Relaxed structures from a DFT study of an O vacancy near the interface of GeO2 on Ge(110)

They can include metastable forms and reference structures, such as a clean host or a free molecule. Learned potentials proposed many of the starting structures, and made any amorphous part.

A periodic cell (Ge254H8O141, charge +2), relaxed in HSE06:
403
Lattice="11.3532 12.0419 0 -11.3532 12.0419 0 -0.2367 0.3268 27.2834" pbc="T T T"
Ge -2.881 6.157 0.749
Ge -8.586 14.174 0.713
Ge 2.755 14.166 0.703
Ge -2.878 18.202 0.739
Ge 2.632 6.196 0.784
Ge -8.708 10.107 0.809
Ge -2.963 10.132 0.815
Ge 2.67 10.115 0.792
Ge 8.417 10.146 0.798
Ge -10.037 12.207 0.827
Ge 2.612 18.221 0.772
Ge 1.336 4.11 0.922
Ge -4.268 12.186 0.933
Ge 1.316 12.195 0.856
Ge 7.101 12.193 0.911
Ge -4.11 16.07 0.874
Ge 1.305 16.136 0.873
Ge 7.254 16.057 0.886
Ge 7.063 8.145 1.036
Ge 1.208 8.172 1.042
Ge -2.725 14.037 0.988
Ge 8.654 14.031 0.973
Ge 1.193 20.2 1.043
Ge -4.309 8.128 1.054
Ge 4.237 6.125 2.728
Ge -7.101 14.175 2.713
Ge 4.244 14.176 2.704
Ge 4.224 18.154 2.724
Ge -1.475 6.127 2.826
Ge -7.2 10.119 2.817
Ge 4.159 10.12 2.811
Ge -1.542 10.151 2.845
Ge -5.773 12.121 2.841
Ge 5.581 12.126 2.815
Ge -5.646 16.162 2.814
Ge 5.708 16.157 2.819
Ge -1.484 18.163 2.823
Ge -1.531 22.198 2.837
Ge -0.011 0.063 2.904
Ge -0.023 12.101 2.918
Ge -0.022 16.182 2.933
Ge -1.35 2.107 2.967
Ge -0.014 4.148 2.959
Ge -5.744 8.126 2.998
Ge 5.627 8.137 2.987
Ge -0.119 8.161 3.045
Ge -1.367 14.145 2.976
Ge -0.129 20.194 3.044
Ge 2.838 6.119 4.798
Ge -4.34 12.135 4.844
Ge 7.012 12.137 4.826
Ge -8.535 14.149 4.756
Ge 2.813 14.15 4.752
Ge 2.832 18.148 4.799
Ge 1.424 4.125 4.911
Ge -2.897 6.112 4.853
Ge 1.392 8.111 4.946
Ge -8.55 10.107 4.865
Ge -2.915 10.141 4.87
Ge 2.805 10.113 4.863
Ge 8.442 10.146 4.858
Ge -9.937 12.12 4.881
Ge 1.41 12.121 4.885
Ge -2.901 14.137 4.88
Ge 8.456 14.135 4.864
Ge -4.315 16.15 4.872
Ge 1.409 16.162 4.896
Ge 7.043 16.151 4.877
Ge -2.899 18.151 4.851
Ge 1.391 20.146 4.939
Ge -4.314 8.12 4.975
Ge 7.046 8.124 4.968
Ge 4.228 6.115 6.837
Ge 5.617 12.134 6.834
Ge -7.15 14.135 6.801
Ge 4.197 14.138 6.802
Ge 4.221 18.148 6.846
Ge -1.463 22.157 6.843
Ge -1.457 2.088 6.852
Ge -0.045 4.102 6.88
Ge -1.464 6.105 6.868
Ge -0.048 8.108 6.918
Ge -7.131 10.109 6.866
Ge -1.466 10.119 6.854
Ge 4.22 10.112 6.868
Ge -11.392 12.121 6.867
Ge -5.732 12.131 6.851
Ge -0.043 12.128 6.868
Ge -1.463 14.135 6.867
Ge -5.727 16.139 6.87
Ge -0.042 16.143 6.878
Ge 5.628 16.136 6.872
Ge -1.471 18.142 6.865
Ge -0.049 20.141 6.909
Ge -5.718 8.103 6.972
Ge 5.641 8.113 6.966
Ge 2.797 6.111 8.839
Ge -4.283 12.124 8.825
Ge 7.062 12.114 8.813
Ge -8.581 14.12 8.807
Ge 2.769 14.13 8.811
Ge 8.476 14.123 8.841
Ge 1.385 4.108 8.875
Ge -2.872 6.095 8.897
Ge 1.363 8.098 8.912
Ge -8.57 10.09 8.853
Ge -2.88 10.104 8.866
Ge 2.778 10.111 8.857
Ge 8.475 10.1 8.851
Ge -9.989 12.105 8.882
Ge 1.356 12.118 8.878
Ge -2.871 14.133 8.867
Ge -4.294 16.133 8.863
Ge 1.362 16.148 8.89
Ge 7.063 16.13 8.87
Ge -2.871 18.138 8.899
Ge 2.797 18.137 8.854
Ge 1.363 20.126 8.902
Ge -4.292 8.093 8.971
Ge 7.059 8.093 8.968
Ge -1.44 2.098 10.834
Ge 4.209 6.086 10.848
Ge -7.101 10.078 10.815
Ge 4.22 10.087 10.839
Ge -5.722 12.1 10.795
Ge 5.62 12.106 10.78
Ge -7.135 14.114 10.779
Ge 4.205 14.116 10.799
Ge -5.734 16.124 10.841
Ge 5.622 16.118 10.847
Ge -0.067 4.116 10.866
Ge -0.031 8.108 10.933
Ge -1.469 10.089 10.867
Ge -0.071 12.11 10.88
Ge -1.454 14.152 10.866
Ge -0.05 16.154 10.905
Ge 4.208 18.117 10.877
Ge -0.029 20.119 10.919
Ge -1.469 22.101 10.855
Ge -0.072 24.127 10.892
Ge -1.493 6.115 10.956
Ge -5.7 8.063 10.998
Ge 5.63 8.088 10.986
Ge -1.51 18.139 10.96
Ge -4.208 12.106 12.705
Ge 7.147 12.088 12.688
Ge 8.456 10.024 12.837
Ge -8.433 10.088 12.84
Ge -9.904 12.044 12.834
Ge 1.386 12.064 12.844
Ge -8.557 14.082 12.773
Ge 2.761 14.084 12.776
Ge -2.902 14.15 12.832
Ge 8.441 14.16 12.766
Ge 1.4 4.069 12.876
Ge 2.808 6.103 12.863
Ge 1.432 8.121 12.914
Ge -2.861 10.058 12.877
Ge 2.888 10.131 12.877
Ge -4.422 16.11 12.9
Ge 1.346 16.09 12.921
Ge 6.932 16.118 12.923
Ge 2.806 18.092 12.897
Ge 1.462 20.135 12.882
Ge -2.955 6.057 12.977
Ge -2.995 18.124 12.973
Ge -4.353 8.118 13.108
Ge 6.933 8.093 13.107
Ge -0.249 4.001 14.679
Ge -5.503 12.263 14.716
Ge 5.841 12.263 14.68
Ge -0.103 23.977 14.724
Ge -1.485 1.925 14.781
Ge -6.998 10.325 14.842
Ge -0.068 12.013 14.81
Ge -1.534 13.967 14.847
Ge 4.17 14.036 14.756
Ge -7.166 14.051 14.768
Ge -0.019 20.035 14.816
Ge -1.483 21.975 14.816
Ge -0.023 8.088 14.899
Ge -1.474 10.041 14.88
Ge 4.335 10.335 14.891
Ge -0.171 16.01 14.884
Ge 5.436 16.118 14.922
Ge -5.919 16.155 14.896
Ge -1.475 18.076 14.908
Ge -1.451 6.101 15.003
Ge 4.07 6.168 14.974
Ge 4.14 18.23 14.976
Ge -5.836 8.199 15.193
Ge 5.46 8.194 15.223
O -8.316 10.681 16.01
O 7.034 12.394 16.047
H 8.995 9.933 16.067
H -2.366 10.021 16.122
O 3.133 10.667 16.14
O -4.37 12.372 16.118
O -8.37 13.648 16.059
O 3.097 13.641 16.117
O -4.648 15.988 16.119
O 2.768 6.022 16.193
O 6.687 15.817 16.157
O 3.008 18.236 16.342
O 0.779 11.951 16.365
O 0.821 16.081 16.358
O 0.802 20.127 16.393
O -2.381 6.217 16.507
O 0.804 8.104 16.466
O -10.629 11.91 16.495
O -2.3 18.364 16.462
Ge 8.452 13.262 16.62
Ge -2.936 13.249 16.718
Ge -8.809 12.136 16.771
Ge 2.462 12.148 16.761
O -5.209 8.112 16.861
O 6.14 8.112 16.869
H -5.077 11.39 17.218
H 6.366 11.397 17.166
Ge 1.962 7.113 17.299
Ge 2.018 19.296 17.302
O 9.371 11.949 17.442
O 5.649 10.845 17.53
O -5.779 10.813 17.584
O -0.141 1.988 17.739
O -2.162 12.051 17.781
O -0.283 13.955 17.755
Ge -4.493 15.735 17.837
Ge 10.98 12.32 17.929
Ge 0.216 15.598 17.922
Ge 6.857 15.582 17.871
O 8.018 14.286 17.967
O -3.435 14.376 17.963
O 3.054 8.219 18.052
Ge -2.235 17.843 18.124
O 2.895 20.578 18.083
Ge -2.324 5.726 18.18
Ge -5.247 9.279 18.188
Ge 6.123 9.312 18.171
O -1.162 4.448 18.313
O -1.126 16.561 18.428
O 1.129 6.138 18.475
O -8.592 12.288 18.471
O 2.712 12.302 18.466
O -3.809 17.176 18.518
O -3.867 5.004 18.569
O -6.005 15.284 18.576
O 1.306 18.324 18.552
O 5.421 15.09 18.707
O -3.629 9.236 18.84
O 7.743 9.294 18.816
Ge -0.957 12.753 18.84
Ge -0.481 3.067 19.081
O 1.489 15.611 19.091
O -1.868 19.163 19.207
O -1.924 7.031 19.26
O 0.248 23.515 19.293
O 3.525 5.111 19.391
O 0.142 11.539 19.418
O 3.81 17.245 19.444
O 5.084 9.101 19.549
O 1.103 3.487 19.622
O -6.255 8.984 19.575
Ge 2.071 17.159 19.618
Ge 1.806 5.075 19.688
Ge -7.962 8.805 19.733
Ge 3.396 8.779 19.67
Ge 1.835 11.663 19.825
Ge -9.442 11.667 19.877
Ge -3.117 8.069 20.026
Ge -6.689 15.99 20.016
Ge -3.064 20.168 19.988
O -1.352 1.975 20.107
Ge 4.756 15.928 20.088
O 2.379 10.067 20.214
O -1.494 13.684 20.191
O -4.444 7.008 20.386
O -8.814 10.162 20.413
O -4.418 19.157 20.389
O 3.193 7.572 20.894
O 3.112 19.584 20.871
O -7.705 15.038 21.031
O 3.578 15.081 21.025
O -5.335 16.502 20.966
O 6.093 16.383 21.103
O 2.05 12.694 21.203
O -9.402 12.811 21.166
O 1.486 17.429 21.229
O 1.341 5.565 21.282
O -3.868 12.773 21.337
O 7.669 12.933 21.291
O -2.531 20.99 21.43
O -2.611 8.887 21.477
O 4.834 12.675 21.64
Ge 9.144 13.792 21.615
Ge -4.717 17.982 21.613
Ge -4.731 5.893 21.667
O -6.706 12.484 21.722
Ge -2.391 13.636 21.659
Ge -8.026 13.591 21.917
Ge 3.375 13.585 21.884
Ge 1.985 7.006 21.997
Ge 1.956 18.919 21.985
O 6.42 10.505 22.081
O -2.726 15.272 22.069
O -2.521 3.346 22.156
O 0.648 8.093 22.199
O -5.051 10.369 22.191
O 0.568 19.943 22.188
Ge -5.122 12.111 22.344
Ge 6.393 12.244 22.275
O -6.037 6.591 22.588
O 5.345 6.611 22.576
O -3.313 17.779 22.641
O -3.336 5.781 22.718
Ge 7.785 9.593 22.696
O 10.226 13.014 22.716
Ge -3.632 9.516 22.767
O -1.376 13.052 22.941
O 0.107 22.581 23.005
O 0.065 10.632 23.126
Ge -2.749 16.322 23.441
Ge -2.727 4.36 23.539
O 2.672 6.539 23.528
O 8.646 10.821 23.549
O 2.901 13.889 23.532
O -8.496 13.952 23.549
O 2.669 18.513 23.52
Ge 0.296 9.001 23.634
O -2.786 10.752 23.612
Ge 0.273 20.959 23.569
Ge 10.203 11.561 23.652
O 7.236 8.368 23.783
Ge -1.266 11.552 23.778
O -4.139 8.298 23.879
O 6.545 12.819 23.916
Ge 5.779 7.446 24.026
O -4.956 12.772 23.95
Ge -5.614 7.392 24.064
O -1.174 16.553 24.157
O -1.179 4.658 24.271
O -1.164 8.411 24.434
O 4.554 15.926 24.38
O -6.799 15.984 24.369
O -1.185 20.455 24.422
O -6.908 8.442 24.603
O 4.482 8.487 24.582
O -3.931 15.833 24.631
O 7.428 15.82 24.662
O 1.593 20.781 24.72
O 1.764 4.311 24.834
O 1.596 8.772 24.8
Ge 3.052 15.112 24.771
Ge -8.292 15.175 24.788
O 1.738 16.273 24.786
H 4.107 12.347 24.922
H -7.359 12.31 25.028
Ge 2.041 19.096 25.027
O 0.146 2.248 25.148
Ge 2.054 7.078 25.053
O 0.163 14.183 25.175
Ge 0.056 15.936 25.234
Ge -5.404 16.564 25.235
O -5.212 18.293 25.23
Ge 0.079 4.001 25.291
O -5.264 6.197 25.266
O 10.486 11.748 25.348
Ge -5.888 12.21 25.335
Ge 5.57 12.24 25.267
Ge 5.929 16.509 25.267
O 0.458 6.415 25.513
O -0.993 11.692 25.48
O 0.438 18.442 25.463
O -5.372 10.549 25.641
O 6.044 10.571 25.597
Ge -0.898 7.491 25.899
Ge -0.899 19.525 25.879
Ge 4.793 9.433 26.027
Ge -6.599 9.382 26.051
Ge -0.503 1.118 26.325
O -8.13 14.395 26.344
O 3.215 14.353 26.34
O -2.278 6.602 26.447
O 3.095 6.755 26.406
Ge -0.532 13.12 26.387
O -2.272 18.633 26.438
O 3.069 18.782 26.394
O -7.977 10.293 26.599
O 3.428 10.356 26.591
O 6.011 13.074 26.727
H 9.072 10.442 26.846
O -5.406 13.056 26.774
O 9.338 13.923 26.797
O -2.013 13.959 26.824
H -2.315 10.416 26.862
O 5.746 16.126 26.944
O -5.6 16.173 26.911
O -0.231 16.303 26.932
O -0.219 4.284 26.999
O -5.954 8.314 27.243
O 5.418 8.36 27.225
O -0.406 8.567 27.178
O -0.396 20.604 27.152

A periodic cell (Ge254H8O141, charge +1, net moment 1 μB), relaxed in HSE06:
403
Lattice="11.3532 12.0419 0 -11.3532 12.0419 0 -0.2367 0.3268 27.2834" pbc="T T T"
Ge -8.587 14.171 0.712
Ge 2.755 14.164 0.701
Ge -2.878 18.2 0.739
Ge -2.88 6.154 0.75
Ge 2.632 6.192 0.783
Ge -8.707 10.104 0.81
Ge -2.963 10.129 0.818
Ge 2.67 10.112 0.793
Ge 8.415 10.143 0.799
Ge -10.037 12.203 0.832
Ge 2.613 18.219 0.771
Ge 1.334 4.107 0.921
Ge -4.268 12.184 0.933
Ge 1.315 12.192 0.856
Ge 7.099 12.191 0.91
Ge -4.112 16.068 0.875
Ge 1.306 16.133 0.872
Ge 7.252 16.055 0.889
Ge 7.063 8.142 1.037
Ge 1.207 8.168 1.042
Ge -2.727 14.035 0.99
Ge 8.654 14.028 0.972
Ge 1.193 20.197 1.041
Ge -4.31 8.125 1.055
Ge 4.235 6.123 2.73
Ge -7.103 14.173 2.714
Ge 4.244 14.175 2.704
Ge 4.223 18.152 2.725
Ge -1.476 6.125 2.829
Ge -7.2 10.116 2.817
Ge -1.542 10.148 2.847
Ge 4.158 10.119 2.812
Ge -5.774 12.12 2.841
Ge 5.581 12.125 2.815
Ge -5.647 16.16 2.814
Ge 5.708 16.155 2.822
Ge -1.484 18.161 2.822
Ge -1.532 22.196 2.837
Ge -0.012 0.061 2.907
Ge -0.024 12.099 2.918
Ge -0.022 16.18 2.932
Ge -1.352 2.105 2.967
Ge -0.013 4.146 2.958
Ge -5.744 8.124 3
Ge 5.626 8.135 2.987
Ge -0.119 8.158 3.046
Ge -1.367 14.144 2.977
Ge -0.129 20.193 3.043
Ge 2.837 6.116 4.8
Ge -4.341 12.134 4.845
Ge 7.011 12.137 4.825
Ge -8.537 14.15 4.758
Ge 2.814 14.148 4.752
Ge 2.832 18.148 4.8
Ge 1.42 4.124 4.913
Ge -2.896 6.11 4.858
Ge 1.391 8.109 4.947
Ge -8.55 10.107 4.866
Ge -2.915 10.139 4.872
Ge 2.805 10.111 4.864
Ge 8.442 10.145 4.858
Ge -9.938 12.119 4.883
Ge 1.41 12.119 4.886
Ge -2.902 14.136 4.881
Ge 8.456 14.135 4.867
Ge -4.316 16.15 4.873
Ge 7.042 16.15 4.879
Ge 1.41 16.161 4.896
Ge -2.9 18.15 4.851
Ge 1.391 20.146 4.939
Ge -4.315 8.117 4.977
Ge 7.045 8.123 4.969
Ge 4.226 6.114 6.841
Ge 5.62 12.134 6.836
Ge -7.153 14.135 6.804
Ge 4.198 14.138 6.802
Ge 4.223 18.148 6.846
Ge -1.462 22.158 6.842
Ge -1.459 2.091 6.856
Ge -0.041 4.102 6.886
Ge -1.467 6.102 6.876
Ge -0.049 8.105 6.92
Ge -7.131 10.108 6.867
Ge -1.467 10.116 6.856
Ge 4.221 10.112 6.869
Ge -11.393 12.124 6.869
Ge -5.733 12.131 6.852
Ge -0.044 12.126 6.868
Ge -1.463 14.133 6.867
Ge -5.728 16.139 6.87
Ge -0.042 16.143 6.878
Ge 5.631 16.136 6.876
Ge -1.47 18.142 6.865
Ge -0.049 20.142 6.909
Ge -5.716 8.103 6.976
Ge 5.641 8.111 6.967
Ge 2.794 6.105 8.843
Ge -4.285 12.121 8.827
Ge 7.066 12.12 8.813
Ge -8.585 14.126 8.81
Ge 2.77 14.129 8.811
Ge 1.372 4.108 8.889
Ge -2.865 6.094 8.915
Ge 1.361 8.094 8.914
Ge -8.572 10.095 8.853
Ge -2.88 10.101 8.868
Ge 2.777 10.106 8.857
Ge 8.476 10.104 8.85
Ge -9.99 12.109 8.885
Ge 1.358 12.116 8.877
Ge -2.872 14.132 8.866
Ge 8.484 14.127 8.853
Ge -4.294 16.133 8.864
Ge 1.363 16.148 8.888
Ge 7.065 16.132 8.873
Ge -2.872 18.139 8.898
Ge 2.798 18.138 8.855
Ge 1.365 20.127 8.902
Ge -4.291 8.089 8.975
Ge 7.06 8.096 8.969
Ge -1.436 2.114 10.843
Ge -7.104 10.079 10.813
Ge 4.222 10.09 10.835
Ge -5.726 12.103 10.794
Ge 5.621 12.104 10.779
Ge -7.142 14.115 10.787
Ge 4.209 14.118 10.795
Ge -5.738 16.124 10.838
Ge -0.039 4.118 10.904
Ge 4.205 6.086 10.856
Ge -0.03 8.096 10.936
Ge -1.466 10.081 10.867
Ge -0.071 12.105 10.877
Ge -1.452 14.15 10.863
Ge 5.628 16.119 10.853
Ge -0.05 16.155 10.903
Ge 4.212 18.117 10.876
Ge -0.03 20.124 10.917
Ge -1.464 22.11 10.851
Ge -0.072 24.141 10.895
Ge -1.492 6.102 10.977
Ge -5.702 8.069 11.002
Ge 5.627 8.087 10.982
Ge -1.508 18.141 10.958
Ge -4.205 12.1 12.699
Ge 7.155 12.103 12.675
Ge 8.456 10.033 12.829
Ge -8.445 10.102 12.833
Ge -9.908 12.063 12.841
Ge 1.389 12.062 12.839
Ge -8.575 14.118 12.771
Ge -2.903 14.147 12.826
Ge 2.764 14.083 12.773
Ge 8.461 14.156 12.791
Ge 1.35 4.076 12.939
Ge 2.794 6.081 12.863
Ge 1.433 8.114 12.917
Ge -2.86 10.053 12.876
Ge 2.883 10.123 12.866
Ge -4.422 16.109 12.894
Ge 1.351 16.091 12.917
Ge 6.951 16.119 12.915
Ge 2.806 18.096 12.894
Ge 1.462 20.14 12.879
Ge -2.936 6.059 13.019
Ge -2.998 18.125 12.969
Ge -4.345 8.105 13.101
Ge 6.939 8.101 13.098
Ge -5.506 12.266 14.705
Ge 5.851 12.265 14.669
Ge -0.132 24.022 14.713
Ge -1.451 2.014 14.777
Ge -7.003 10.327 14.828
Ge -0.068 11.992 14.802
Ge -1.527 13.955 14.835
Ge 4.179 14.038 14.75
Ge -7.168 14.052 14.753
Ge -0.026 20.046 14.81
Ge -1.478 21.997 14.804
Ge -0.044 8.028 14.882
Ge -1.461 10.01 14.871
Ge 4.336 10.343 14.871
Ge -0.174 16.007 14.875
Ge 5.445 16.122 14.905
Ge -5.918 16.156 14.89
Ge -1.474 18.079 14.899
Ge 0.002 3.978 15.02
Ge -1.407 5.997 14.995
Ge 4.082 6.176 14.96
Ge 4.146 18.233 14.972
Ge -5.832 8.208 15.177
Ge 5.465 8.206 15.212
H 8.989 9.938 16.048
O -8.309 10.675 16.012
O 7.048 12.395 16.029
H -2.363 10.014 16.107
O 3.154 10.672 16.142
O -4.37 12.367 16.108
O -8.354 13.643 16.061
O 3.101 13.646 16.11
O 6.69 15.827 16.147
O -4.645 15.989 16.114
O 2.815 6.022 16.214
O 3.011 18.238 16.338
O 0.825 8.097 16.434
O 0.787 11.951 16.356
O 0.815 16.085 16.354
O 0.795 20.123 16.39
O -2.334 6.228 16.509
O -10.628 11.911 16.486
O -2.298 18.355 16.459
Ge 8.476 13.271 16.584
Ge -2.937 13.244 16.705
O -5.204 8.128 16.848
Ge -8.811 12.134 16.761
Ge 2.469 12.151 16.751
O 6.153 8.154 16.858
H -5.076 11.396 17.211
H 6.377 11.429 17.164
Ge 1.969 7.112 17.286
Ge 2.017 19.296 17.293
O 9.371 11.948 17.432
O -5.772 10.83 17.606
O 5.667 10.895 17.569
O -0.125 1.975 17.764
O -2.163 12.049 17.774
O -0.283 13.955 17.753
Ge -4.492 15.73 17.829
Ge 10.981 12.307 17.919
O 8.027 14.28 17.947
Ge 0.216 15.599 17.917
Ge 6.872 15.58 17.857
O -3.434 14.371 17.954
O 3.044 8.228 18.053
Ge -2.235 17.839 18.121
O 2.888 20.58 18.08
Ge -2.311 5.725 18.171
Ge -5.243 9.285 18.18
Ge 6.129 9.344 18.168
O -1.157 4.446 18.362
O -1.12 16.563 18.438
O 1.137 6.139 18.467
O -8.592 12.281 18.464
O 2.708 12.31 18.458
O -3.806 17.168 18.518
O 1.311 18.324 18.548
O -3.86 5.005 18.556
O -6.001 15.28 18.575
O 5.435 15.089 18.698
O -3.628 9.235 18.842
O 7.746 9.303 18.824
Ge -0.959 12.751 18.831
Ge -0.472 3.055 19.097
O 1.493 15.609 19.083
O -1.874 19.161 19.206
O -1.923 7.026 19.266
O 0.248 23.497 19.285
O 3.529 5.113 19.402
O 0.14 11.54 19.416
O 3.817 17.243 19.437
O 5.086 9.11 19.541
O 1.113 3.483 19.638
O -6.253 8.977 19.565
Ge 2.077 17.157 19.608
Ge 1.806 5.076 19.681
Ge -7.959 8.804 19.726
Ge 3.399 8.786 19.665
Ge 1.835 11.667 19.816
Ge -9.444 11.659 19.866
Ge -3.116 8.064 20.022
Ge -6.687 15.985 20.014
Ge -3.069 20.167 19.985
O -1.342 1.966 20.127
Ge 4.767 15.925 20.074
O 2.384 10.076 20.214
O -1.499 13.678 20.187
O -4.446 7.009 20.392
O -8.808 10.16 20.412
O -4.423 19.156 20.389
O 3.204 7.589 20.902
O 3.12 19.585 20.87
O -7.693 15.028 21.033
O 3.59 15.077 21.014
O -5.333 16.496 20.967
O 6.095 16.379 21.1
O 2.048 12.7 21.195
O -9.405 12.803 21.157
O 1.494 17.425 21.221
O 1.342 5.577 21.273
O -3.874 12.771 21.334
O 7.671 12.912 21.291
O -2.534 20.979 21.434
O -2.609 8.882 21.475
O 4.83 12.662 21.641
Ge 9.139 13.782 21.621
Ge -4.717 17.978 21.61
Ge -4.729 5.887 21.666
O -6.712 12.469 21.727
Ge -2.395 13.631 21.653
Ge -8.03 13.581 21.91
Ge 3.377 13.583 21.874
Ge 1.99 7.013 21.991
Ge 1.962 18.916 21.978
O 6.416 10.492 22.088
O -2.726 15.268 22.066
O -2.55 3.33 22.166
O 0.652 8.1 22.198
O -5.051 10.362 22.188
O 0.571 19.939 22.182
Ge -5.125 12.104 22.341
Ge 6.39 12.233 22.272
O -6.036 6.581 22.591
O 5.344 6.603 22.577
O -3.313 17.776 22.638
O -3.338 5.774 22.724
Ge 7.784 9.582 22.698
O 10.215 13.013 22.737
Ge -3.63 9.509 22.762
O -1.382 13.049 22.938
O 0.103 22.577 23.004
O 0.066 10.635 23.133
Ge -2.751 16.318 23.437
Ge -2.733 4.352 23.544
O 2.671 6.54 23.524
O -8.5 13.944 23.544
O 2.904 13.89 23.523
O 2.669 18.51 23.516
Ge 0.297 9.002 23.634
O -2.788 10.747 23.609
O 8.644 10.809 23.557
Ge 0.273 20.953 23.563
Ge 10.198 11.553 23.659
O 7.235 8.359 23.789
Ge -1.27 11.552 23.778
O -4.139 8.294 23.878
O -4.956 12.765 23.947
O 6.542 12.813 23.913
Ge 5.776 7.439 24.027
Ge -5.614 7.388 24.063
O -1.176 16.549 24.155
O -1.178 4.643 24.266
O -1.163 8.41 24.433
O 4.554 15.925 24.381
O -6.8 15.975 24.367
O -1.184 20.447 24.416
O -6.908 8.439 24.601
O 4.481 8.483 24.582
O -3.932 15.828 24.627
O 7.428 15.82 24.679
O 1.592 20.777 24.715
O 1.762 4.303 24.827
O 1.597 8.771 24.801
Ge 3.052 15.109 24.767
Ge -8.294 15.166 24.783
O 1.737 16.269 24.78
H 4.105 12.345 24.922
Ge 2.053 7.076 25.05
H -7.358 12.306 25.027
Ge 2.041 19.092 25.023
O 0.151 2.237 25.152
O 0.161 14.18 25.172
Ge 0.056 15.933 25.231
Ge -5.406 16.556 25.233
O -5.217 18.285 25.231
Ge 0.079 3.99 25.288
O -5.266 6.197 25.27
Ge -5.887 12.205 25.333
Ge 5.568 12.236 25.265
Ge 5.926 16.509 25.273
O 10.487 11.738 25.355
O 0.457 6.412 25.508
O -1.005 11.694 25.482
O 0.438 18.438 25.458
O -5.372 10.544 25.639
O 6.042 10.567 25.594
Ge -0.898 7.489 25.898
Ge -0.899 19.52 25.877
Ge -6.6 9.378 26.05
Ge 4.792 9.429 26.026
Ge -0.502 1.109 26.329
O 3.211 14.349 26.335
O -8.133 14.389 26.341
O -2.278 6.6 26.445
O 3.094 6.75 26.403
Ge -0.535 13.12 26.388
O -2.272 18.631 26.436
O 3.068 18.779 26.39
O -7.979 10.289 26.596
O 3.427 10.352 26.591
O 6.011 13.071 26.723
H 9.068 10.439 26.844
O -5.404 13.052 26.77
O 9.339 13.918 26.796
O -2.013 13.965 26.825
H -2.317 10.411 26.862
O 5.739 16.128 26.95
O -5.6 16.165 26.909
O -0.23 16.301 26.928
O -0.218 4.281 26.994
O -0.393 20.602 27.146
O -5.955 8.312 27.242
O 5.42 8.355 27.221
O -0.404 8.565 27.175
